compound & theory & E_rel (start = 0) [eV] \\
\hline
Si: the Si(001) surface with 1 Cl and 2 H added, structure d3235d & PBEsol & -0.81 \\